Calculated properties

MnCr2IrO8 (Cmmm) by HSE06 => largest unsigned sphere-projected magnetic moment among manganese sites 2.71 Bohr magnetons, largest unsigned sphere-projected magnetic moment among chromium sites 2.07 Bohr magnetons, largest unsigned sphere-projected magnetic moment among iridium sites 0.73 Bohr magnetons, largest unsigned sphere-projected magnetic moment among oxygen sites 0.15 Bohr magnetons
radium protactinium oxide (Ra3Pa2O7) (I4/mmm) by HSE06 => largest unsigned sphere-projected magnetic moment among protactinium sites 0.75 Bohr magnetons
sodium vanadium oxide (NaV2O4) (Pmc21) by HSE06 => largest unsigned sphere-projected magnetic moment among vanadium sites 1.50 Bohr magnetons
Sr3MnFeO7 (I4mm) by HSE06 => largest unsigned sphere-projected magnetic moment among iron sites 3.76 Bohr magnetons, largest unsigned sphere-projected magnetic moment among manganese sites 2.63 Bohr magnetons
rubidium tungsten fluoride (Rb2WF7) (Pmn21) by HSE06 => largest unsigned sphere-projected magnetic moment among tungsten sites 0.47 Bohr magnetons
strontium indium titanium sulfide (Sr2InTiS5) (Cmc21) by HSE06 => largest unsigned sphere-projected magnetic moment among titanium sites 0.81 Bohr magnetons
copper palladium fluoride (CuPd2F6) (C2/c) by HSE06 => largest unsigned sphere-projected magnetic moment among copper sites 0.78 Bohr magnetons
MnScBr6 (C2/m) by HSE06 => largest unsigned sphere-projected magnetic moment among manganese sites 4.02 Bohr magnetons
rubidium magnesium vanadium fluoride (Rb4Mg3VF12) (Im-3m) by HSE06 => largest unsigned sphere-projected magnetic moment among vanadium sites 2.29 Bohr magnetons
BaAg2SbSe4 (I222) by HSE06 => largest unsigned sphere-projected magnetic moment among selenium sites 0.13 Bohr magnetons
sodium palladium iridium oxide (Na4Pd3IrO8) (C2/m) by HSE06 => largest unsigned sphere-projected magnetic moment among iridium sites 0.51 Bohr magnetons
manganese tantalum oxide (Mn2Ta2O7) (C2/m) by HSE06 => largest unsigned sphere-projected magnetic moment among manganese sites 4.19 Bohr magnetons